Simulation summary

compound & symmetry & case & method & remark & surface energy [J m⁻²] & measured \\
\hline
AgNiAl & I4mm & (110) surface, 4.2 Å film & DFT (PBE) & - & 1.19 & - \\
Ti2CN & R-3m & (11-20) surface, 7.5 Å film & DFT (PBEsol) & doubtful: it includes the strain energy of another functional's geometry & 3.63 & - \\
monoclinic GaAgAsBr & Cc, #9 & (0 1 0) surface plane, 12.5 Å slab & DFT (PBEsol) & - & 0.21 & - \\
orthorhombic VTa$_{2}$C$_{3}$ & Immm, #71 & (0 0 1) surface plane, 9.2 Å slab & DFT (PBEsol) & - & 3.82 & - \\
trigonal AlGaPSb & P3m1, #156 & (11-20) surface plane, 8.3 Å slab & DFT (PBE) & - & 0.37 & - \\
KYF4 & R-3m & (11-20) surface, 4.0 Å film & DFT (LDA) & - & 0.51 & - \\
Pd & Fm-3m & (001) surface, 11.7 Å film & DFT (PBEsol) & - & 1.93 & Pd (fcc, Fm-3m): mean surface energy 2.1 J/m² \\
rhombohedral CdPbSeTe & R3m, #160 & (11-20) surface plane, 4.3 Å slab & DFT (PBEsol) & - & 0.21 & - \\
trigonal ZnCdO$_{2}$ & P3m1, #156 & (11-20) surface plane, 6.9 Å slab & DFT (PBE) & - & 0.62 & - \\
chalcopyrite copper aluminium diselenide & - & (1 1 0) surface plane, 7.9 Å slab & DFT (LDA) & doubtful: it includes the strain energy of another functional's geometry & 0.58 & - \\
α-quartz silicon dioxide & P3$_{2}$21, #154 & (0001) surface plane, 7.4 Å slab & PBE+D3(BJ) & doubtful: it includes the strain energy of another functional's geometry & 2.26 & SiO2 (quartz, P3121): mean surface energy 0.78 J/m² (powder) \\
rhombohedral TaVC$_{2}$ & R-3m, #166 & (11-20) surface plane, 7.7 Å slab & PET-MAD-S 1.6 (machine-learned potential) & - & 3.56 & - \\
monoclinic WHfO$_{4}$ & P2$_{1}$, #4 & (0 0 1) surface plane, 10.3 Å slab & DFT (PBEsol) & - & 2.29 & - \\
trigonal AlInNSb & P3m1, #156 & (11-20) surface plane, 5.8 Å slab & optB88-vdW & - & 0.48 & - \\
orthorhombic tantalum(V) oxide (Ta$_{2}$O$_{5}$) & Cmmm, #65 & (1 1 0) surface plane, 11.0 Å slab & MACE-MPA-0 (machine-learned potential) & - & 0.59 & - \\
monoclinic Al$_{4}$Ni$_{3}$ & C2/m, #12 & (0 0 1) surface plane, 13.6 Å slab & BLYP & doubtful: it includes the strain energy of another functional's geometry & 1.04 & - \\
TiSnSe4 & Imma & (110) surface, 7.8 Å film & MACE-MPA-0 (machine-learned potential) & - & 0.21 & - \\
trigonal SnCdSb$_{2}$ & P3m1, #156 & (11-20) surface plane, 6.9 Å slab & DFT (PBEsol) & - & 0.37 & - \\
cubic lithium hydride (LiH) & Fm-3m, #225 & (0 0 1) surface plane, 22.1 Å slab & revPBE & doubtful: it includes the strain energy of another functional's geometry & 0.21 & - \\
rhombohedral Al$_{4}$RhCo & R-3m, #166 & (11-20) surface plane, 8.1 Å slab & DFT (PBE) & - & 1.40 & - \\
cubic germanium monotelluride & Fm-3m, #225 & (1 0 0) surface plane, 6.0 Å slab & rVV10 & doubtful: it includes the strain energy of another functional's geometry & 0.29 & - \\
NaSbO2 & C2/c & (001) surface, 4.4 Å film & TPSS & doubtful: it includes the strain energy of another functional's geometry & 0.33 & - \\
monoclinic Ti$_{2}$BC & P2$_{1}$/m, #11 & (1 0 0) surface plane, 4.4 Å slab & DFT (r2SCAN) & - & 1.80 & - \\
cubic iron diselenide (FeSe$_{2}$) & Pa-3, #205 & (0 0 1) surface plane, 5.7 Å slab & DFT (PBE) & doubtful: it includes the strain energy of another functional's geometry & 1.02 & - \\